Computed values

formula  space group  system  method  remark  result
HfZrN2O  #107  -  r²SCAN  -  theoretical smallest direct gap 2.526 eV
ε-Ag3Sn  Pmmn  -0.75% uniaxial strain along [010]  HSE06  -  lowest optical phonon at the zone centre (negative if imaginary) 61.83 cm⁻¹
ZnPdAu6  I4/mmm  on the lattice of CdPdAu6  PBEsol  without LO-TO splitting  top optical phonon 166 cm⁻¹
Zr-Sn compound ZrSn2  #63  -  HSE06  -  bulk modulus 92 GPa
Sc-Zn-Al compound Sc2ZnAl3  #166  +0.75% biaxial strain in the (0001) plane  PBEsol  without LO-TO splitting  top optical phonon 439 cm⁻¹
cesium rubidium lanthanum oxide CsRbLa2O4  #187  -  PET-OMat-S+D3(BJ) (machine-learned potential)  without LO-TO splitting  top optical phonon 427 cm⁻¹
Mg-Sc-Pd compound Mg2Sc2Pd  #139  -  optB88-vdW  -  volume 21.1 Å³ per atom
Y-Ni-Rh compound YNiRh  #187  -  MACE-MPA-0 (machine-learned potential)  -  shear modulus (Hill average) 39.99 GPa; Young's modulus (Hill average) 107.9 GPa; elastic constant C11 202.4 GPa; elastic constant C12 132.4 GPa; elastic constant C13 87.74 GPa; elastic constant C33 121.0 GPa
indium tantalum boride InTa3B8  #191  -  PET-OMat-S (machine-learned potential)  -  elastic constant C11 473.6 GPa; elastic constant C12 42.20 GPa; elastic constant C13 65.61 GPa; elastic constant C33 210.7 GPa; elastic constant C44 -21.35 GPa
SrInSiH  #156  -  RPA@r²SCAN  -  energy of formation -0.34 eV per atom
BaSeSO6  #146  -  optPBE-vdW  -  highest zone-centre vibration of the computed cell 1152 cm⁻¹; energy of mixing from BaS2O6 and BaSe2O6 in the R3 structure 0.586 meV/atom
Cu-Ir-Sn compound CuIr2Sn2  #12  -  r²SCAN  -  lattice constant a 7.497 Å; lattice constant b 4.325 Å; lattice constant c 5.472 Å; density 12.83 g/cm³; mean distance to the nearest neighbour 2.660 Å; mean distance from Cu to its 6 nearest neighbours 2.659 Å